DFT results

DFT (r2SCAN) predicts that Cs2PbF5 (cesium lead fluoride) (space group Immm) has a NN Pb–F separation of 2.23 Å and a NN Cs–F separation of 2.97 Å.